formula & space group & functional & result & experiment \\
\hline
BNi$_2$Zn & C2/m & DFT (r2SCAN) & ρ$_{calc}$ 8.15 g/cc; energy relative to competing phases 1 meV/atom; atomization energy per atom 4.53 eV/atom; density of states at the Fermi level 0.34 per eV per atom & - \\
ScAlO3 perovskite & Pnma & DFT (r2SCAN) & ρ$_{calc}$ 4.30 g/cc; energy relative to competing phases 14 meV/atom; atomization energy per atom 6.79 eV/atom & density = 4.28 g/cm³ (perovskite) \\
BeMgO$_4$Zn$_2$ & I-42m & DFT (r2SCAN) & ρ$_{calc}$ 4.58 g/cc; energy relative to competing phases 76 meV/atom; atomization energy per atom 4.71 eV/atom & - \\
Sn3MoO6 & C2/c & r2SCAN+rVV10 & ρ$_{calc}$ 5.60 g/cc; energy relative to competing phases 109 meV/atom; atomization energy per atom 5.06 eV/atom & - \\
HgNa$_2$O$_2$ & I4/mmm & DFT (r2SCAN) & ρ$_{calc}$ 6.06 g/cc; energy relative to competing phases -143 meV/atom; atomization energy per atom 2.87 eV/atom & - \\
Ga$_4$Sb$_2$SnTe & I-42m & r2SCAN+rVV10 & ρ$_{calc}$ 5.51 g/cc; energy relative to competing phases 21 meV/atom; atomization energy per atom 3.15 eV/atom & - \\
Rb12Na & Im-3 & DFT (r2SCAN) & ρ$_{calc}$ 1.48 g/cc; energy relative to competing phases 24 meV/atom; atomization energy per atom 0.75 eV/atom; density of states at the Fermi level 0.90 per eV per atom & - \\
AlFe$_3$Mn$_4$ & Immm & DFT (r2SCAN) & ρ$_{calc}$ 6.75 g/cc; energy relative to competing phases 42 meV/atom; atomization energy per atom 3.87 eV/atom; density of states at the Fermi level 0.53 per eV per atom & - \\
OZr$_3$ & P6$_3$22 & DFT (r2SCAN) & ρ$_{calc}$ 6.70 g/cc; energy relative to competing phases 7 meV/atom; atomization energy per atom 6.49 eV/atom; density of states at the Fermi level 0.69 per eV per atom & - \\
AsMgPSi & I2$_1$2$_1$2$_1$ & DFT (r2SCAN) & ρ$_{calc}$ 2.98 g/cc; energy relative to competing phases 4 meV/atom; atomization energy per atom 3.63 eV/atom & - \\
Pd4Al & P213 & DFT (r2SCAN) & ρ$_{calc}$ 10.22 g/cc; energy relative to competing phases 18 meV/atom; atomization energy per atom 4.52 eV/atom; density of states at the Fermi level 0.40 per eV per atom & - \\
LaMn4Al8 & I4/mmm & DFT (r2SCAN) & ρ$_{calc}$ 4.53 g/cc; energy relative to competing phases 17 meV/atom; atomization energy per atom 3.85 eV/atom; density of states at the Fermi level 0.35 per eV per atom & - \\
C$_3$NTa$_6$ & R3 & vdW-DF-cx & ρ$_{calc}$ 15.03 g/cc; energy relative to competing phases 52 meV/atom; density of states at the Fermi level 0.51 per eV per atom & - \\
Ca3Ni2Ge3O12 & C2/c & r2SCAN+U & ρ$_{calc}$ 4.72 g/cc; energy relative to competing phases 24 meV/atom & - \\
InNZr$_3$ & Cmcm & DFT (r2SCAN) & ρ$_{calc}$ 7.21 g/cc; energy relative to competing phases -52 meV/atom; atomization energy per atom 5.91 eV/atom; density of states at the Fermi level 0.48 per eV per atom & - \\
Ba$_3$BiN & P6$_3$/mmc & DFT (r2SCAN) & ρ$_{calc}$ 6.13 g/cc; energy relative to competing phases -136 meV/atom; atomization energy per atom 3.68 eV/atom & - \\
Ge$_{64}$Y & P-43m & DFT (r2SCAN) & ρ$_{calc}$ 5.24 g/cc; energy relative to competing phases 65 meV/atom; atomization energy per atom 3.85 eV/atom; density of states at the Fermi level 0.26 per eV per atom & - \\
Sb$_2$Sc$_3$Se & Immm & DFT (PBEsol) & ρ$_{calc}$ 5.54 g/cc; energy relative to competing phases 17 meV/atom; density of states at the Fermi level 0.38 per eV per atom & - \\
F$_6$PdTi & R-3 & DFT (r2SCAN) & ρ$_{calc}$ 4.12 g/cc; energy relative to competing phases -34 meV/atom; atomization energy per atom 4.58 eV/atom & - \\
Cd$_8$Li$_3$ & R-3m & r2SCAN+rVV10 & ρ$_{calc}$ 7.29 g/cc; energy relative to competing phases 13 meV/atom; atomization energy per atom 1.58 eV/atom; density of states at the Fermi level 0.24 per eV per atom & - \\
Na2AgSb & Cmcm & DFT (r2SCAN) & ρ$_{calc}$ 4.37 g/cc; energy relative to competing phases -35 meV/atom; atomization energy per atom 2.34 eV/atom & - \\
NiSc$_2$Si & Amm2 & DFT (r2SCAN) & ρ$_{calc}$ 4.21 g/cc; energy relative to competing phases 54 meV/atom; atomization energy per atom 5.02 eV/atom; density of states at the Fermi level 0.52 per eV per atom & - \\
AsDyTe & Pnma & vdW-DF-cx & ρ$_{calc}$ 8.29 g/cc; energy relative to competing phases -95 meV/atom & - \\
O$_4$SiSr$_2$ & Imma & DFT (r2SCAN) & ρ$_{calc}$ 4.41 g/cc; energy relative to competing phases 231 meV/atom; atomization energy per atom 5.87 eV/atom & O4SiSr2 (orthorhombic, Pnma): density = 4.5 g/cm³ (298 K) \\
CuSeY$_2$ & Cmcm & r2SCAN+rVV10 & ρ$_{calc}$ 5.84 g/cc; energy relative to competing phases 12 meV/atom; atomization energy per atom 5.03 eV/atom; density of states at the Fermi level 0.52 per eV per atom & - \\
HgMg$_2$Te$_4$Zn & I-42m & r2SCAN+rVV10 & ρ$_{calc}$ 5.30 g/cc; energy relative to competing phases 14 meV/atom; atomization energy per atom 2.68 eV/atom & - \\
Ag$_2$SSe$_2$Sn & Cmc2$_1$ & r2SCAN+rVV10 & ρ$_{calc}$ 5.57 g/cc; energy relative to competing phases 38 meV/atom; atomization energy per atom 3.29 eV/atom & - \\
B$_2$Pt$_5$ & C2/m & DFT (r2SCAN) & ρ$_{calc}$ 17.98 g/cc; energy relative to competing phases 151 meV/atom; atomization energy per atom 5.91 eV/atom; density of states at the Fermi level 0.33 per eV per atom & - \\
Ga$_3$Sb$_3$Ti$_{10}$ & Fmm2 & DFT (r2SCAN) & ρ$_{calc}$ 6.32 g/cc; energy relative to competing phases 3 meV/atom; atomization energy per atom 4.52 eV/atom; density of states at the Fermi level 0.58 per eV per atom & - \\
BeS$_4$Zn$_3$ & I-42m & r2SCAN+rVV10 & ρ$_{calc}$ 3.85 g/cc; energy relative to competing phases 10 meV/atom; atomization energy per atom 3.68 eV/atom & - \\
PoZn & F-43m & r2SCAN+rVV10 & ρ$_{calc}$ 7.33 g/cc; energy relative to competing phases -260 meV/atom; atomization energy per atom 2.34 eV/atom & density = 7.2 g/cm³ (sphalerite) \\
B$_2$Co$_{13}$Y$_3$ & P6/mmm & DFT (r2SCAN) & ρ$_{calc}$ 7.60 g/cc; energy relative to competing phases 52 meV/atom; atomization energy per atom 4.95 eV/atom; density of states at the Fermi level 0.91 per eV per atom & - \\